First-principles data

Calculations on LaBiAl2O6 (space group R3) (+2% biaxial strain in the (0001) plane) with DFT (PBEsol) yield an ε(0) of 53.
With PET-OMAD-S (machine-learned potential), we obtain for HfPdAgAl (space group F-43m) a formation energy from the elements of -0.5 eV per atom.